DFT results

RbLi6BiO6 (R-3m); PBE; bulk modulus: 79 GPa
Si5C4Ge (Imm2), -1% uniaxial strain along [010]; r2SCAN; lattice constant a: 3.158 Å; lattice constant b: 16.27 Å; lattice constant c: 4.615 Å; density: 3.658 g/cm³; mean distance to the nearest neighbour: 1.938 Å; shortest distance from Si to its first shell of neighbours: 1.886 Å
Mo3W2TaN6 (P3m1); PET-OMAD-S (machine-learned potential); lowest optical phonon at the zone centre (negative if imaginary): 35.72 cm⁻¹
Ru6MoNb (P-6m2); LDA; density of states within about 0.2 eV of the Fermi level: 1.235 states/eV per atom